DFT results

rhombohedral ordered Cd0.2Zn0.8Se0.4Te0.6 (space group R3m), lattice fixed to that of CdZn4S2Te3 | PBEsol (remark: without LO-TO splitting) | top zone-centre optical mode: 244 cm⁻¹
monoclinic AgSeO3 (space group P21/m) | MACE-MPA-0 (machine-learned potential) (remark: without LO-TO splitting) | top zone-centre optical mode: 776 cm⁻¹
rhombohedral PbSi3Ge4 (space group R3m) | r2SCAN (remark: without LO-TO splitting) | top zone-centre optical mode: 393 cm⁻¹
orthorhombic SrHfO3 (space group Imma) | r2SCAN (remark: without LO-TO splitting) | top zone-centre optical mode: 823 cm⁻¹
Mg3CdS4 (space group P-4m2) | HSE06 (remark: without LO-TO splitting) | top zone-centre optical mode: 398 cm⁻¹
trigonal Tl2Se (space group P-3m1) | HSE03 (remark: without LO-TO splitting) | top zone-centre optical mode: 108 cm⁻¹
quaternary Heusler MnCoNiSn | PET-OMat-S (machine-learned potential) (remark: without LO-TO splitting) | top zone-centre optical mode: 225 cm⁻¹
orthorhombic ordered Ga0.25Al0.75P0.75Sb0.25 (space group Amm2) | SOGGA (remark: without LO-TO splitting) | top zone-centre optical mode: 416 cm⁻¹